{"formula": "Ga₂Al₂As₃Sb", "sg": "R3m", "xc": "PET-OMAD-S (machine-learned potential)", "mean atomic volume [Å³ per atom]": 24.2}
{"formula": "LaBi₂O₄Br", "sg": "P4/mmm", "case": "uniaxial strain ε = +0.8% along [100]", "xc": "r2SCAN", "lowest zone-centre optic mode frequency (negative when imaginary) [cm⁻¹]": 51.77, "mean electronic dielectric constant ε∞": 5.470, "n_avg (long-wavelength limit, mean over directions)": 2.339}
{"formula": "Mg₄STe₃", "sg": "Amm2", "xc": "HSE06", "lowest zone-centre optic mode frequency (negative when imaginary) [cm⁻¹]": 43.10}
{"formula": "Ga₄Te₃Se₃", "sg": "P1", "case": "at a pressure of 4 GPa", "xc": "CHGNet 0.3.0+D3(BJ) (machine-learned potential)", "mean atomic volume [Å³ per atom]": 24.3}